DFT results

We ran PBE on a (111)-oriented surface of nickel (Ni) (8.1 Å thin film) and found that its mean NN distance is 2.466 Å, its slab thickness between the outermost nuclei is 6.034 Å and its minimum interatomic distance is 2.466 Å.
When a (100)-oriented surface of SrPd$_2$Ge$_2$ (I4/mmm) (6.5 Å thin film) is calculated with r2SCAN, the mean NN distance is 2.623 Å, the slab thickness between the outermost nuclei is 4.499 Å and the minimum interatomic distance is 2.423 Å.
We ran PBEsol on a (10-10)-oriented surface of ReFe$_3$ (P6$_3$/mmc) (8.7 Å thin film) (remark: doubtful) and found that its mean NN distance is 2.410 Å, its slab thickness between the outermost nuclei is 7.030 Å and its minimum interatomic distance is 2.365 Å.
When a (10-10)-oriented film of titanium (Ti) (roughly 13 Å in thickness, outermost Ti sites occupied by Ta) is calculated with LDA, the mean NN distance is 2.663 Å, the vertical distance between the top and bottom atoms is 11.28 Å and the substituent–host nearest-neighbor distance in the film is 2.781 Å.